Simulation summary

| formula | symmetry | case | method | remark | result |
|---|---|---|---|---|---|
| RbW₄S₈ | P-1, No. 2 | wavelength: 633, thickness: 10 | r²SCAN+rVV10 | - | redness a* -3; yellowness b* -3; chroma C* 4; share of sunlight that a flat surface absorbs 73 %; transmittance of daylight through a film 10 nm thick 67 %; width of the hyperbolic range of photon energy 0.31 eV |
| ZrNb | P4/nmm, No. 129 | - | r2SCAN | - | formation energy 0.06 eV per atom |
| RhPdSi | P-62m | - | r²SCAN, from the optical spectrum | - | plasma energy of the free electrons 4.29 eV |
| BaSn2 | P-3m1 | - | r²SCAN+rVV10 | - | calculated band gap 0.00 eV |
| ZrAl3-type Pd₃In | I4/mmm, No. 139 | - | phonons alone in r²SCAN, at 300 K | - | mean free path of electrons at 300 K in r2SCAN 38.1 nm |
| LuMg2TaO6 | R3 | - | HSE06 | - | formation energy -3.10 eV per atom |
| KIr2B2 | I4/mmm | - | r2SCAN | - | magnetic moment 0.00 μB per atom |
| AgCuI₂ | P4/nmm, No. 129 | - | optB86b-vdW | - | calculated band gap 0.98 eV |
| RaSnS₂ | C2/m, No. 12 | - | r²SCAN+rVV10 | - | density 5.45 g/cm³; cohesive energy 4.25 eV/atom |
| Li₃Al₂ | R-3m, No. 166 | - | r²SCAN+rVV10 | - | volume 16.1 Å³ per atom |
| NbS2Br2 | C2/m | - | r²SCAN+rVV10 | - | lowest optical vibration at Γ 69 cm⁻¹; highest vibration at Γ, with the longitudinal shift 595 cm⁻¹ |
| PdTl₂ | I4/mcm, No. 140 | - | r2SCAN | - | resistivity at 300 K of a square wire 8 nm wide in r2SCAN 45.0 μΩ cm |
| tungsten oxytetrabromide | I4, No. 79 | - | r²SCAN+D4 | - | depth of the polar well 7.3 meV per atom; barrier to reversing the polarisation 7.3 meV per atom |
| GeSbAsO₆ | P312, No. 149 | - | r²SCAN+rVV10 | - | magnetic moment 0.00 μB per atom |
| K₃SbSe₃S | R3c, No. 161 | gap: HSE06, wavelength: 589, thickness: 500 | r²SCAN+rVV10 with independent particles and HSE06's gap, where absorption reaches 1 per μm | 0.44 eV above the gap | photon energy at which absorption reaches 1 per μm 3.02 eV |
| Mg₂ZnTeO₆ | P1, No. 1 | - | PBE0 | - | volume 11.1 Å³ per atom |